Calculations on Ba3Pd2Ge4 [C2/m] with DFT (PBEsol) yield a formation energy per atom of -0.68 eV/atom.
Calculations on Fe5Ni7 [#65] with DFT (PBEsol) yield a V/N of 10.7 Å³/atom.
With SevenNet-l3i5 (machine-learned potential), we obtain for MgYCo2Cu2 [#44] a bulk elastic modulus of 114 GPa.
Calculations on GaAl3As3Bi [#160] with DFT (PBEsol) yield an elastic constant C44 of 30.20 GPa, an ω_max(Γ) of the simulation cell of 355.8 cm^-1, a Poisson's ratio (Voigt–Reuss–Hill average) of 0.268, a longitudinal wave velocity of the polycrystalline aggregate of 4.695 km/s, a transverse sound velocity vt of the polycrystalline aggregate of 2.642 km/s and a ΘD (elastic) of 299.9 K.
With r2SCAN meta-GGA, we obtain for the neutral Ca_Y defect in Ca3YPt4 [#139] (32 atoms per supercell) a density of electronic states g(E) within roughly 0.4 eV on either side of the Fermi level of 0.261 states/eV per atom.
Calculations on ZrTiCu [#129] with DFT (PBEsol) yield a bulk elastic modulus of 125 GPa.
Calculations on Fr2TlAlF6 [Fm-3m] with DFT (PBEsol) yield a calculated E_gap of 5.41 eV.
With r2SCAN meta-GGA, we obtain for the neutral Cu_Ta defect in TaCu4Zn5 [#123] (40 atoms per supercell) an avg. 1NN radial relaxation around the defect (+ outward, − inward) of -0.080 Å and a max. displacement of host atoms of 0.159 Å.
With HSE06 hybrid DFT, we obtain for a Ca2CdO3(001) slab [#71] (10.0 Å thick film) a surface energy σ of 1.52 J m⁻².
With DFT (PBEsol), we obtain for Cs2PtBi2 [#63] (remark: doubtful) a hole effective mass (harmonic mean over directions) of 0.267 m0.
Calculations on the (10-10) surface of Pb2Sn4S3Se3 [P-3m1] (7.2 Å film) with BEEF-vdW yield a CBM depth below vacuum of 4.51 eV.
With EAM (force field), we obtain for Co5PtAl2 [#38] a V/N of 12.5 Å³/atom.
Calculations on Sr6AsP2At3 [#12] with AM05 yield a calculated E_gap of 1.57 eV.
Calculations on a Nb5WMo4(101) slab [#123] (12.5 Å thick film) with DFT (PBEsol) yield an E_vac − EF of 3.75 eV.
With DFT (PBEsol), we obtain for the Se_Cl defect in K2MnCl6 (potassium hexachloromanganate(IV)) [#225] (substituted fraction x = 1/24) a substitution energy E_sub of 2.37 eV.
With HSE06 hybrid DFT, we obtain for La2SbSe [#123] a density of electronic states g(E) within roughly 0.4 eV on either side of the Fermi level of 0.329 states/eV per atom.